Calculated properties

GdTiO3 (gadolinium titanium oxide) [Pnma, no. 62] by r2SCAN+U (on a learned potential's structures, which DFT didn't relax again where its forces were small, with any size correction from that potential's own relaxations) (remark: here with no correction for the supercell's size) => oxygen vacancy migration energy for three-dimensional diffusion 1.46 eV
intermetallic Nb4CoGa [P4/mcc, no. 124], temperature: 300 by Boltzmann equation in r2SCAN => ⟨Γ/ω⟩ (phonon BTE, r2SCAN, 300 K) 0.40 %, coherence fraction κ_C/(κ_P + κ_C) at 300 K from r2SCAN BTE calculations 1.24 %
Mg4Mn4Fe3H22 (magnesium manganese iron hydride) [P-43m, no. 215] by DFT-r2SCAN => volume per atom 7.5 Å³ per atom
NaGdI4 [P2/m] by PBEsol, at the ground state's structure => estimated energy separation from the Ce³⁺ 5d state to the conduction band minimum 0.77 eV
RbMgAs (rubidium magnesium arsenide) [P4/nmm, no. 129] by r2SCAN+rVV10 => magnetization M 0.00 Bohr magnetons per atom
Fe6O7 (iron oxide) [C2, no. 5] by r2SCAN+U+rVV10 => mass per unit volume 5.29 g/cm^3
Bi2SeS2 [Pnma, no. 62] by DFT-HSE06 => computed E_g (direct) 1.39 eV, computed energy gap including spin-orbit interaction 0.94 eV
Na2LiSi3B3 [P6_3/mcm, no. 193] by DFT-r2SCAN => ΔE_f -0.06 eV/atom
BaSrNiWO6 [F-43m], (110) surface by DFT-r2SCAN => γ_surf 1.09 J m-2
Ba2GeSiN4 [Cmc21] by DFT-HSE06 => computed E_g (direct) 2.44 eV
Mg9Sb2AsN3 [Cmmm, no. 65] by DFT-HSE06 => computed E_g (direct) 1.74 eV
Ca2Mg2Ta2O9 (calcium magnesium tantalum oxide) [P-3c1, no. 165] by DFT-HSE06 => computed electronic band gap 6.12 eV